Simulation summary

We ran transition-state theory on optB88-vdW//r2SCAN+rVV10 on the reaction [C4H10N]H* + RuO4 → [C4H10N]ORuO2(OH)* at a full inhibitor layer of butylamine (bound by BuNH2 → C4H11N*; 1.7 per nm²), less one molecule per cell, on NH₂/NH-terminated amorphous Si₃N₄ (4.3 NH₂/nm², 4.3 NH/nm²) (surface cell area 1.16 nm², p = 10 Pa) (remark: not checked against measurements; a higher saddle may lie on the way; a lower path may exist; an unconfirmed saddle; its edge-sharing tetrahedra may be unusually reactive; one patch of a glass that a learned potential made; the slab has a lower form; with estimated vibrations) and found that its log10 of the reverse rate constant in s⁻¹ (250 °C) is -5.2 and its log10 of the reaction probability per collision (250 °C) is -4.7.

When an O atom (bonded to O, and to 2 Cu of the surface; one of 2 alike) of intact adsorbed O3 on clean Cu(111) surface (surface coverage 1.14 nm⁻²) is calculated with RPBE ΔSCF on r2SCAN+rVV10 geometries (remark: not checked against measurements; at best metastable, as a reacted form is lower), the core-level O 1s binding-energy shift (relative to O bonded to O in gaseous O3, after adding the adsorbate-free surface's work function) is -6.20 eV.

When an O atom (in C4H10AlO; bonded to C and Al) of reacted AlMe2(OiPr) (split into C4H10AlClO (with Cl from the slab, with no bond to the surface) and CH3 (on Si)) on Cl/Si(100)-(2×1) (1 ML, one Cl per dimer atom) (surface coverage 0.85 nm⁻²) is calculated with r2SCAN ΔSCF on r2SCAN+rVV10 geometries (remark: its lab check passed, but had no case like this; other products may be lower), the core-level O 1s binding energy (from the vacuum level of the adsorbate-free surface, calibrated to one measured line) is 536.24 eV.

When an O atom (neighbours Ga at 1.95 Å (which has 5 O), In at 2.03 Å (3 O), In at 2.17 Å (5 O); 2.75 Å from the defect) at an O vacancy (charge +1; the missing O was bonded to 1 In and 2 Ga; nearest metals In at 1.5 Å, Ga at 1.8 Å, Ga at 3.5 Å, Ga at 3.5 Å and In at 3.5 Å) in amorphous In-Ga-O with In:Ga = 1:1 is calculated with HSE06 on r2SCAN geometries (remark: a learned potential made the glass; this form is never the stable one in HSE06), the net s spin on the atom (in its PAW sphere) is 0.004 electrons and the net p spin on the atom (in its PAW sphere) is 0.051 electrons.

When the reaction Zn* + 2 F* + SiH4(g) → Zn vacancy + ZnHF(g) + SiH3F(g) at a top Zn atom (originally bonded to 5 F) on (110) surface of ZnF₂ (A = 1.65 nm² per surface cell) is calculated with HSE06-D3(BJ)//r2SCAN+rVV10 (remark: r2SCAN+rVV10 missed its lab check on which materials etch), the overall reaction energy per atom removed is 2.74 eV.

We ran r2SCAN-D4//ωB97X-D3(BJ) on the gas-phase dissociative electron attachment e⁻ + Al(vinyl)2 → Al(vinyl) + C2H3⁻ (remark: not checked against measurements) and found that its thermochemical threshold energy at 0 K is 1.88 eV.

We ran PBEsol on diffusion of the Si vacancy in bulk tetragonal WSi2 (remark: the same calculation in r2SCAN missed its lab check) and found that its migration barrier is 0.67 eV.

We ran r2SCAN ΔSCF on r2SCAN+rVV10 geometries on an O atom (in H5HfO3Si; bonded to H and Hf; accepting an H bond from O; one of 2 alike) of the adsorbed product of the step Hf-O-H* + SiH3(NiPr2) → Hf-O-SiH3* + HNiPr2 (earlier: HfCl4 binds at O-H and loses Cl as HCl, then H2O replaces the grafted group's Cl with OH, releasing HCl (three times)) on (101) face of alpha-cristobalite SiO₂ carrying 4.9 hydroxyls per square nanometre as single silanols (surface coverage 0.61 nm⁻²) (remark: its lab check passed, but had no case like this; the product may have lower forms) and found that its core-level O 1s binding energy (from the vacuum level of the adsorbate-free surface, calibrated to one measured line) is 537.69 eV, its core-level O 1s binding-energy shift (relative to the substrate's own line) is -0.28 eV, its initial-state part of the O 1s shift (relative to the substrate's own line) is -0.25 eV and its final-state (screening) part of the O 1s shift (relative to the substrate's own line) is -0.03 eV.